Crystal, Symmetry, System, Method, Surface energy γ [J/m²]
HfZrSi4, Pmma, "(100) surface, 7.3 Å film", PBE, 1.50
In₂BAlN₄(100), "I4̄, no. 82", 6.8 Å thick layer, PBEsol, 2.34